crystal  space group  theory  computed smallest direct gap [eV]
ordered GeS0.5Se0.25Te0.25  Cm  HSE06@PBE  0.604